Calculated properties

compound; system; theory; remark; result
a shorted capacitor of wurtzite GaN (0001) between N-ended WN(0001) electrodes; 8 cation planes thick, NiAs-type WN strained to fit the film, abrupt single-domain model; r2SCAN+rVV10; "not checked against measurements; an electrode reconstructed"; electric field in the film perpendicular to the interfaces (positive in the polarisation direction) 0.4 MV/cm
the gas-phase dissociative electron attachment e⁻ + SnH2(iPr) → SnH2⁻ + iPr; -; r2SCAN-D4//ωB97X-D3(BJ); not checked against measurements; 0 K thermochemical limit for the reaction -0.01 eV
bixbyite-type Y2O3(111) with 6.2 HCl per nm² adsorbed on the clean surface; 1.94 nm² cell; HSE06//r2SCAN+rVV10; a rebuilt layer, which a real surface needn't reach; E_vac(modified) − E_vac(unmodified), each relative to the potential deep in the slab 1.02 eV
gas-phase reaction iPr-dad → CH3CH(CH3)NCHCHNCHCH3 + CH3; iPr-dad: 1,4-diisopropyl-1,4-diazabutadiene; r2SCAN+rVV10//PBE0-D3(BJ); -; heat of reaction, ΔH, at 298 K 248.7 kJ/mol